DFT results

crystal & symmetry & functional & result \\
\hline
Hg4ZnSe5 & R3m & r²SCAN+rVV10 & mass per unit volume 7.58 g/cm3; E$_{hull}$ (compound itself excluded from the hull) 39 meV per atom; atomisation energy per atom 2.13 eV/atom \\
monoclinic AgMgInTe$_3$ & Cm, No. 8 & r²SCAN+rVV10 with independent particles and HSE06's gap, where absorption reaches 1 per μm & photon energy at α = 1 × 10⁴ cm⁻¹ 1.47 eV \\